Simulation summary

## gas-phase reaction NbH3Cp2 → NbH2(cyclo[CCHCHCHCH])Cp + H2
ωB97M(2)//PBE0-D3(BJ) results
remark: not checked against measurements
molar reaction enthalpy at 298 K: 256.6 kJ mol⁻¹

## Cu (Fm-3m), cleavage through a sheet of Rh on Cu sites in the (111) plane, 4.52 Rh per nm² or 1 per 4 primitive cells of the plane, neutral cell, cut between atomic planes 2.06 Å apart
r²SCAN results
unrelaxed cleavage energy at full separation: 3.271 J/m²

## bare Cu(111) versus methylated amorphous SiO2 (a model of SiOCH), with 2.8 Si-CH3 and 1.4 OH per nm², initial uptake of HfCl4 after the inhibitor (dimethylamino)trimethylsilane (100 Pa; a full layer wherever it stays), 10 Pa precursor partial pressure
transition-state theory on optB88-vdW//r2SCAN+rVV10 (no better than guessing on published processes) results
remark: r2SCAN+rVV10 missed its lab check on sticking probabilities; first steps on ideal surfaces, not a film's selectivity; one patch of a glass that a learned potential made; the limits are for a further step that takes 1 s or no time; the slab may have a lower form; this approach missed its lab check on selectivity
minimum log10 ratio of the uptake rate on Cu(111) to that on SiOCH at 150 °C: -3.5
minimum log10 ratio of the uptake rate on Cu(111) to that on SiOCH at 250 °C: -5.2
minimum log10 ratio of the uptake rate on Cu(111) to that on SiOCH at 350 °C: -6.3
upper estimate of log10 of the uptake rate on Cu(111) relative to SiOCH at 150 °C: 4.5
upper estimate of log10 of the uptake rate on Cu(111) relative to SiOCH at 250 °C: 4.4
upper estimate of log10 of the uptake rate on Cu(111) relative to SiOCH at 350 °C: 4.3

## a-InGaZnO (In:Ga:Zn = 3:1:2), In atom (bonded to 6 O; 3.29 Å from the defect) at an O vacancy (charge 0; the missing O was bonded to 2 In and 1 Ga; nearest metals In at 1.7 Å, In at 1.9 Å, Ga at 2.3 Å, In at 3.3 Å and In at 3.7 Å)
r²SCAN results
remark: such values missed their lab check, which had only other elements; a learned potential made the glass; it may ionize in a larger cell
¹¹⁵In C_Q: -117 MHz
asymmetry parameter of the nuclear quadrupole interaction: 0.44